| compound | symmetry | case | theory | cutoff frequency for 50% of the phonon heat transport [cm⁻¹] | cutoff frequency for 90% of the phonon heat transport [cm⁻¹] |
|---|---|---|---|---|---|
| Mg2(SeO3)F2 | Pnma | T = 300 K | r2SCAN | 72 | 225 |